{"formula": "vacant O site near the boundary between non-crystalline Al2O3 and non-crystalline InGa3Zn2O8", "case": "4.0 Å into the amorphous InGa3Zn2O8 from interface 1, at a site bonded to 2 Ga + 1 In", "xc": "HISS", "remark": "one site in one model; a metastable level in HSE06; the glass itself may hold the carrier; a nearby site is lower; a lower state of another sort isn't counted; not converged with the cell's size; a lower structure may be missing; the same calculation in HSE06 missed its lab check", "thermodynamic charge-state transition energy (+2/+1) measured from the valence band top of amorphous InGa3Zn2O8 [eV]": 3.48}
{"formula": "V_O with added S near the a-HfO2/a-InGa3Zn2O8 interface", "case": "0.7 Å into the amorphous InGa3Zn2O8 from interface 1", "xc": "HISS", "remark": "one site in one model; a metastable level in HSE06; the glass itself may hold the carrier; includes a wider rearrangement of the stack; its depth differs with its charge; the same calculation in HSE06 missed its lab check", "thermodynamic charge-state transition energy (+4/+3) measured from the valence band top of amorphous InGa3Zn2O8 [eV]": 3.26}